Computed values

PbAs4Te7 [P-3m1] was studied in r2SCAN+rVV10, where its distance to the convex hull equals 37 meV per atom, its atomisation energy per atom equals 2.79 eV/atom, its theoretical density equals 6.68 g/cm³ and its formation energy E_f calculated with spin–orbit coupling (SOC) equals -0.035 eV/atom.
tetragonal Pt2FeAl [P4/mmm, no. 123] was studied in r2SCAN meta-GGA, where its formation energy from the elements equals -0.70 eV/atom.
Within r2SCAN meta-GGA, monoclinic SrZnGa [C2/m, no. 12] is found to have an elastic stiffness C46 of 7.0 GPa.
Mg2RhAu3 [Pm] was studied in r2SCAN meta-GGA, where its atomic volume equals 16.7 Å³/atom.
monoclinic Ba3AgTa2O9 [C2/m, no. 12] was studied in HSE06 hybrid DFT, where its calculated bandgap equals 1.87 eV.
Within r2SCAN meta-GGA, triclinic Li2SrIrF8 [P-1, no. 2] is found to have a net spin moment of 0.00 μB per atom.
Within r2SCAN+rVV10 shifted to the HSE06 gap, orthorhombic Tb2TeSe2 [Immm, no. 71] is found to have a n(0) of 2.63, a high-frequency relative permittivity of 6.91, a refractive index at 589 nm of 2.96, a static electronic birefringence of 0.192, an optical anisotropy Δn (589 nm) of 0.336 and an absorption threshold for vertical transitions at α = 1 μm⁻¹ of 2.50 eV.
USeS [Pnma] was studied in r2SCAN meta-GGA, where its unsigned on-site spin magnetic moment (U, w/ SOC) equals 1.81 Bohr magnetons and its net spin moment with SOC equals 1.90 μB per formula unit.